DFT results

GGA-PBEsol gives a single Cu adatom at a B step (with a triangular microfacet) of Cu(111) (remark: the same calculation in r2SCAN+rVV10 missed its lab check on barriers) a hopping activation energy on the upper side of the step, on the terrace of 0.058 eV, a migration barrier along the step bottom, by hopping of 0.352 eV, a step-down diffusion barrier via the hopping mechanism, relative to the upper-edge site of 0.540 eV, a Schwoebel barrier for hopping over the step edge (descent saddle less terrace saddle) of 0.477 eV, an interlayer diffusion barrier by the exchange (push-out) mechanism, from the upper step edge of 0.218 eV and an ESB for descent by exchange (descent transition state relative to terrace transition state) of 0.154 eV.